DFT results

[G0W0 from r2SCAN (with r2SCAN's spin-orbit coupling added)] Al2GeO5 (C2/c): smallest direct bandgap in single-shot GW (G₀W₀) with spin–orbit effects = 7.45 eV, calculated G0W0+SOC direct–fundamental gap difference = 0.03 eV
[r2SCAN] trigonal MgPtSn2 (P-3m1, trigonal): average volume per atom = 24.5 A^3/atom
[r2SCAN] Co3Pd (Pm-3m): maximum local magnetic moment = 2.08 μ_B, magnetization = 1.48 T, absolute value of the spin polarization at EF = 62 %, energetic preference for ferromagnetism over the lowest-lying alternative ordering = 175 meV per magnetic atom
[r2SCAN] tetragonal MgB2O4 (I-4, tetragonal): average volume per atom = 8.3 A^3/atom
[r2SCAN] monoclinic TiGeRuO6 (Pc, monoclinic): calculated Eg^dir = 0.90 eV
[DFT (HSE06)] ilmenite-type NiMnO3 (R-3), start: HSE06: HSE06 starting-point band gap for G0W0 = 3.26 eV
[r2SCAN+U] orthorhombic Cu3NiO4 (Pmma, orthorhombic): maximum local magnetic moment = 1.65 μ_B, magnetization = 0.00 T, energetic preference for ferromagnetism over the lowest-lying alternative ordering = -99 meV per magnetic atom
[r2SCAN] orthorhombic Au2Hf2O5 (Pmn2_1, orthorhombic) (remark: the magnetic order is undecided): maximum local magnetic moment = 0.08 μ_B, magnetization = 0.01 T, absolute value of the spin polarization at EF = 42 %, energetic preference for ferromagnetism over the lowest-lying alternative ordering = 3 meV per magnetic atom